Computed values

With HSE06, we obtain for Cs2Sb2SSe3 (space group #1) a theoretical bandgap of 2.36 eV.

Calculations on Sc2ZrS4 (space group #65) with r2SCAN-L yield a theoretical bandgap of 0.00 eV.

With PBEsol, we obtain for Ta2Nb2CN (space group P-3m1) (on the lattice of Ta2Mo2CN) a theoretical bandgap of 0.00 eV.

Calculations on ScNaS2 (space group #166) with HISS+SOC yield a theoretical bandgap of 2.69 eV.